First-principles data

When MgZnO2:Nb (space group Pmc2₁) with Nb substituting 12.5% of Mg, [Nb_Mg] = 2.6×10²¹ cm⁻³ (ordered alloy, periodic array of neutral dopants, at the undoped r2SCAN lattice, no spin-orbit coupling) is calculated with DFT (r2SCAN) (remark: not checked against measurements), the magnetic moment per dopant is 2.05 μB, the magnetic moment on Nb is 1.48 μB and the magnetic moment on Nb's neighbors is 0.11 μB. When AlP (F-43m) with Si on 3.12% of the P sites (7.6×10²⁰ cm⁻³) (periodic array of neutral dopants, at the undoped r2SCAN lattice, site symmetry -43m, no spin-orbit coupling) is calculated with DFT (r2SCAN) (remark: not checked against measurements; another form is close in energy, and other methods may prefer it; its carriers are neither clearly free nor bound), the magnetic moment per dopant is 0.93 μB, the magnetic moment on Si is 0.12 μB and the magnetic moment on Si's neighbors is 0.06 μB. When manganese-doped 4H-SiC (P6_3mc) containing 1.3×10²¹ cm⁻³ of substitutional Mn_Si (2.78% of that sublattice) (periodic array of neutral dopants, site beside 4 C (quasi-cubic), at the undoped r2SCAN lattice, site symmetry 3m, no spin-orbit coupling) is calculated with HSE06 on r²SCAN geometries (remark: not checked against measurements; another form is close in energy, and other methods may prefer it), the magnetic moment per dopant is 3 μB, the magnetic moment on Mn is 3.32 μB and the magnetic moment on Mn's neighbors is -0.41 μB. We ran TASK on r²SCAN geometries on bulk AlP (F-43m) in which 1.56% of the aluminum sites are occupied by germanium (impurity density 3.8×10²⁰ cm⁻³) (periodic array of neutral dopants, at the undoped r2SCAN lattice, no spin-orbit coupling) (remark: not checked against measurements; dopant states pin the Fermi level, so the carrier count is an estimate) and found that its magnetic moment per dopant is 0.66 μB, its magnetic moment on Ge is 0.14 μB and its magnetic moment on Ge's neighbors is 0.14 μB.